First-principles data

DFT (PBEsol) run on Si5Ge3Sn2 [R3m], +1.2% uniaxial strain along [0001] finished: DOS within ~0.2 eV of E_F = 0.064 states/eV per atom, strain energy per atom = 1.346 meV atom⁻¹, uniaxial stress σ (positive in tension) = 1.584 GPa